Computed values

## reaction Cu(acac)2* → Cu(acac)* + acac* on Al-terminated θ-CuAl2(001) precovered with 3.8 CH3 per nm², 1.83 nm² cell, acac: acetylacetonate
rev-vdW-DF2 results
remark: the barrier may be far too high, as the path may not begin at the reactant's lowest pose; the surface itself rearranges; the layer rearranges into a higher form than its reference, and a lower one may exist; the search may have missed a lower arrangement of the layer; an earlier saddle may be higher
Cu-O distance in the transition state (breaking bond): 2.28 Å
magnitude of the transition state's imaginary frequency (rigid slab): 35 cm-1
net Bader charge on the adsorbate in the transition state: -3.62 e
zero-point correction to the forward barrier: -0.04 eV

## reaction Cu(hfac)* + H* → Cu* + Hhfac* on Cu(111), Hhfac: hexafluoroacetylacetone (enol), hfac: hexafluoroacetylacetonate
rev-vdW-DF2 results
remark: the saddle has no imaginary mode on a rigid slab; the saddle is only one stage's, and another may be higher; DFT didn't follow the whole path
Cu-O distance in the transition state (breaking bond): 3.36 Å
O-H distance in the transition state (forming bond): 0.98 Å
net Bader charge on the adsorbate in the transition state: -0.77 e
zero-point correction to the forward barrier: 0.06 eV